{"compound": "rock-salt HfN", "space_group": "Fm-3m", "system": "(001) surface, 13.5 Å film", "method": "RPBE", "electronic DOS in a window of about ±0.2 eV centered on the Fermi energy [states/eV per atom]": 0.266}
{"compound": "W6C5", "space_group": "C2/m", "system": "(010) facet, 9.1 Å thick film", "method": "r2SCAN+rVV10", "electronic DOS in a window of about ±0.2 eV centered on the Fermi energy [states/eV per atom]": 0.435}